Calculated properties

| Crystal | Symmetry | Case | Functional | Result |
|---|---|---|---|---|
| YSc4N5 | R-3m | -1% uniaxial strain along [1-100] | DFT-PBEsol | strain energy Es 1.401 meV atom⁻¹; applied uniaxial stress (σ > 0 for tension) -3.668 GPa |
| CoNi4 | I4/m | +3% shear strain between [110] and [001] | EAM (force field) | strain energy Es 3.702 meV atom⁻¹; tangential stress 3.588 GPa |
| SiGeO4 | I-4 | +1.8% shear strain between [100] and [001] | SevenNet-l3i5 (machine-learned potential) | strain energy Es 0.393 meV atom⁻¹; tangential stress 0.430 GPa |
| BaLaCuS2Se | Cmcm | +3% biaxial strain in the (100) plane | DFT (r2SCAN) | strain energy Es 11.77 meV atom⁻¹; mean in-plane normal stress in the tension-positive convention 2.318 GPa |
| CS14 | R-3m | +3% biaxial strain in the (0001) plane, other dimensions held | PET-OMAD-S+D3(BJ) (machine-learned potential) | strain energy Es 3.630 meV atom⁻¹; mean in-plane normal stress in the tension-positive convention 0.763 GPa |
| SnGeSeTe | Pm | -3% biaxial strain in the (001) plane | rev-vdW-DF2 | strain energy Es 10.50 meV atom⁻¹; mean in-plane normal stress in the tension-positive convention -1.859 GPa |
| Pt | Fm-3m | -3.6% uniaxial strain along [001], other dimensions held | PET-MAD-S 1.6 (machine-learned potential) | strain energy Es 15.66 meV atom⁻¹; applied uniaxial stress (σ > 0 for tension) -9.449 GPa |
| Hf2Zr2Se7Te | Pm | +1.5% uniaxial strain along [100], other dimensions held | rev-vdW-DF2 | strain energy Es 1.635 meV atom⁻¹; applied uniaxial stress (σ > 0 for tension) 1.429 GPa |
| Ti2N2S | Cmc21 | -2% uniaxial strain along [001] | SevenNet-l3i5 (machine-learned potential) | strain energy Es 1.012 meV atom⁻¹; applied uniaxial stress (σ > 0 for tension) -0.855 GPa |
| CaZn3In | I4mm | +2% biaxial strain in the (100) plane, other dimensions held | MACE-MPA-0 (machine-learned potential) | strain energy Es 5.363 meV atom⁻¹; mean in-plane normal stress in the tension-positive convention 1.901 GPa |
| Ge2Si7C | Imm2 | +1.5% shear strain between [010] and [100] | DFT (r2SCAN) | strain energy Es 0.744 meV atom⁻¹; tangential stress 0.862 GPa |
| TiSiO4 | I41/a | +1.5% uniaxial strain along [110] | MACE-MPA-0 (machine-learned potential) | strain energy Es 1.667 meV atom⁻¹; applied uniaxial stress (σ > 0 for tension) 3.940 GPa |